compound  symmetry  method  result  lab value
spinel In2CdS4  -  LDA  density 5.010 g/cm^3; mean nearest-neighbour distance 2.528 angstrom; lattice parameter a 10.76 angstrom; average distance from the In site to its 6 nearest neighbors 2.596 angstrom  density 4.85 g/cm³ (cadmoindite), a = 10.86 Å (spinel)
TaW2ReS8  P2/m  r2SCAN+D3(BJ)  density 7.540 g/cm^3; mean nearest-neighbour distance 2.417 angstrom; lattice parameter a 5.602 angstrom; b lattice parameter 3.237 angstrom; c-axis lattice parameter 12.18 angstrom; conventional-cell β 98.65 degrees  -
spinel Ni3O4  -  PBE  density 5.925 g/cm^3; mean nearest-neighbour distance 1.921 angstrom; lattice parameter a 8.135 angstrom; mean first-shell distance ⟨R⟩ for the Ni site 1.941 angstrom  -
SnGe2O6  C2  PBEsol  density 4.525 g/cm^3; mean nearest-neighbour distance 1.775 angstrom; lattice parameter a 9.100 angstrom; b lattice parameter 4.943 angstrom; c-axis lattice parameter 5.874 angstrom; conventional-cell β 90.12 degrees  -
PbSi3CGe3  Cm  PBEsol  density 5.452 g/cm^3; mean nearest-neighbour distance 2.151 angstrom; lattice parameter a 7.760 angstrom; b lattice parameter 7.658 angstrom; c-axis lattice parameter 6.533 angstrom; conventional-cell β 125.1 degrees  -
In3PAs2  P3m1  r2SCAN  density 5.275 g/cm^3; mean nearest-neighbour distance 2.600 angstrom; lattice parameter a 4.271 angstrom; c-axis lattice parameter 10.47 angstrom; average distance from the As site to its 4 nearest neighbors 2.631 angstrom  -
RbNaBi2F8  P2/m  PBEsol  density 5.611 g/cm^3; mean nearest-neighbour distance 2.357 angstrom; lattice parameter a 7.143 angstrom; b lattice parameter 4.114 angstrom; c-axis lattice parameter 7.281 angstrom; conventional-cell β 110.2 degrees  -
ZnSnSe2  P-6m2  rev-vdW-DF2  density 4.593 g/cm^3; mean nearest-neighbour distance 2.575 angstrom; lattice parameter a 4.015 angstrom; c-axis lattice parameter 17.72 angstrom; mean first-shell distance ⟨R⟩ for the Se site 2.610 angstrom  -
ZrTaTi2Ge2Si6  C2  r2SCAN  density 6.212 g/cm^3; mean nearest-neighbour distance 2.574 angstrom; lattice parameter a 8.716 angstrom; b lattice parameter 8.484 angstrom; c-axis lattice parameter 4.929 angstrom; conventional-cell β 90.09 degrees  -
Li3TiAl2O6  C2/m  PBEsol  density 3.561 g/cm^3; mean nearest-neighbour distance 1.967 angstrom; lattice parameter a 4.976 angstrom; b lattice parameter 8.615 angstrom; c-axis lattice parameter 5.038 angstrom; conventional-cell β 109.2 degrees  -
NaAuTe  P4/nmm  PBE  density 7.439 g/cm^3; mean nearest-neighbour distance 3.023 angstrom; lattice parameter a 4.617 angstrom; c-axis lattice parameter 7.280 angstrom; average distance from the Au site to its 4 nearest neighbors 2.926 angstrom  -
PdPtSi  P-62m  LDA  density 13.13 g/cm^3; mean nearest-neighbour distance 2.420 angstrom; lattice parameter a 6.374 angstrom; c-axis lattice parameter 3.555 angstrom; average distance from the Pt site to its 4 nearest neighbors 2.413 angstrom  -